{"compound": "chalcopyrite In₀.₅Al₀.₅As", "system": "substitutional magnesium on the indium site, at the defect's most favorable μ limit", "method": "r²SCAN+rVV10 with HSE06 band edges", "formation energy with Fermi level in mid gap [eV]": 0.28}
{"compound": "ordered Ga₀.₅Al₀.₅F₃", "space_group": "R3̄", "system": "substitutional silicon on the gallium site, at the defect's most favorable μ limit", "method": "r²SCAN with HSE06 band edges", "remark": "further charges may be stable", "formation energy with Fermi level in mid gap [eV]": -0.73}